Calculated properties

NiSeTe (P213), at 2.5 GPa; LDA+U; mean atomic volume: 17.2 A^3/atom
hexagonal manganese cobalt germanide (MnCoGe) (P-62m); PBEsol; formation energy: -0.20 eV atom⁻¹
tetragonal CoPt2Ni9 intermetallic (P4/mmm); r2SCAN; electronic DOS in a window of about ±0.4 eV centered on the Fermi energy: 1.104 states/eV per atom; spin polarization near E_F: -71.66 %; largest single-site spin moment (m_max): 2.049 Bohr magnetons
tetragonal FeIr2Al4 intermetallic (P4/mmm); MACE-MPA-0 (machine-learned potential); compression modulus: 184 GPa
MoNi3Cu4 (P-4m2); PET-OMat-S (machine-learned potential); mean atomic volume: 11.9 A^3/atom
tetragonal Mn2Ir4TlAl intermetallic (P4/mmm); PBEsol (remark: not the ground state); lowest ω_opt(Γ) (< 0 if imaginary): 90.94 1/cm
monoclinic C12H8AuN5O3 (C2), (001) in-plane biaxial strain of -0.75%; r²SCAN+D4+SOC; energy difference ΔE with respect to the unstrained lattice: 0.183 meV/atom; mean in-plane normal stress in the tension-positive convention: -0.286 GPa
CrGaF6 (P-3); HSE06; computed energy gap: 4.88 eV
LuLiO2 (P63/mmc); PBEsol; formation energy: -2.89 eV atom⁻¹
cubic cesium hydride (Pm-3m), (111) in-plane biaxial strain of +3%; LDA; lowest ω_opt(Γ) (< 0 if imaginary): 339.0 1/cm; average ε_∞: 4.106; mean long-wavelength refractive index: 2.026; n_e − n_o: -0.006; vs lab value: unstrained CsH (Fm-3m): refractive index 1.28 (at 589 nm)
rhombohedral AgAsI6Li2 (R-3), under 6 GPa; PBEsol; mean atomic volume: 25.6 A^3/atom
trigonal In3HfRh8 intermetallic (P3m1), with the lattice vectors of Cd3HfRh8; r²SCAN+SOC; electronic DOS in a window of about ±0.4 eV centered on the Fermi energy: 0.846 states/eV per atom
trigonal lithium magnesium zinc oxide (Li9Mg2ZnO3) (P-3m1); r2SCAN; ρ: 1.880 g cm⁻³; average nearest-neighbor distance: 2.174 Å; lattice constant a: 5.727 Å; unit-cell edge length c: 6.978 Å; mean Zn-site bond distance (CN = 12): 2.803 Å
monoclinic C2H3InClN (P2_1/m), under 0.5 GPa; HSE06+D3; electron effective mass m*: 0.18 m0
NiAs-type AuSn; r2SCAN; electronic DOS in a window of about ±0.2 eV centered on the Fermi energy: 0.317 states/eV per atom; mean carrier speed at the Fermi energy: 12.05 10⁵ m/s
TiWO4 (C2/m); vdW-DF2 (remark: doubtful: it includes the strain energy of another functional's geometry); formation energy: -2.64 eV atom⁻¹